ordered In$_{0.25}$Ga$_{0.75}$N (space group Cm, No. 8), vacant gallium site, site 2a at 0.75 0 0.09 by HSE06 (remark: further charges may be stable) => (2+/3+) thermodynamic transition level above the valence band edge 0.37 eV, (2+/3+) thermodynamic transition level below the conduction band edge 1.81 eV, (+/2+) thermodynamic transition level above the valence band edge 0.67 eV, (+/2+) thermodynamic transition level below the conduction band edge 1.51 eV, (-/+) thermodynamic transition level above the valence band edge 1.27 eV, (-/+) thermodynamic transition level below the conduction band edge 0.91 eV
BeO (space group P63/m), (10-11) surface, ending in BeO over BeO and BeO, from the bulk band edges by r²SCAN => ionisation energy 7.70 eV
SrCa$_2$Se$_3$ (space group P$\bar{3}$m1, No. 164), hydrogen interstitial by r2SCAN+rVV10 with HSE06 band edges => no-phonon line energy for electron trapping by the defect in charge state 0 1.79 eV, reorganization energy for electron capture by the q = 0 defect 0.75 eV, average phonon energy for electron capture in charge state 0 28 meV, HR factor S, lower limit (e⁻ capture, charge state 0) 26.4, classical NMP barrier (e⁻ capture, initial charge state 0) 0.37 eV, photoluminescence peak energy for radiative recombination of a conduction-band electron with the defect in charge state 0 1.05 eV
Bi$_6$MgO$_8$(SO$_4$)$_2$ (space group C2, No. 5), lithium on the magnesium site, in the growth that favours it most by r2SCAN with HSE06 band edges => E$_f$(q = +1, E$_F$ = E$_{VBM}$) 0.47 eV, E$_f$(q = 0, E$_F$ = E$_{VBM}$) 1.07 eV, E$_f$(q = -1, E$_F$ = E$_{VBM}$) 2.02 eV
δ-GeS$_2$, antimony on the germanium site, in the growth that favours it most by r2SCAN+rVV10 with HSE06 band edges => E$_{form}$ (E$_F$ at midgap) 1.41 eV
PtP$_2$O$_6$ (space group Pmna, No. 53), vacant oxygen site, site 8i at 0.11 0.26 0.83 by r2SCAN with HSE06 band edges (remark: further charges may be stable) => acceptor ionization energy (-/0) 3.15 eV, (-/0) thermodynamic transition level below the conduction band edge 1.24 eV, (2-/-) thermodynamic transition level above the valence band edge 3.85 eV, (2-/-) thermodynamic transition level below the conduction band edge 0.54 eV
Rb$_2$AgNbS$_4$ (space group Fddd, No. 70), vacant niobium site, in the growth that favours it most by r2SCAN+rVV10 with HSE06 band edges (remark: further charges may be stable) => E$_{form}$ (E$_F$ at midgap) 1.53 eV
La$_6$SbP$_2$Se$_3$ (space group C2/m, No. 12), (001)-oriented surface, Sb-terminated, with La beneath and, on the other side, La-terminated, with Se beneath by r2SCAN+rVV10 => averaged surface energy E$_{surf}$ 1.36 J m-2, isotropic part of the mean tensile surface stress 0.8 N/m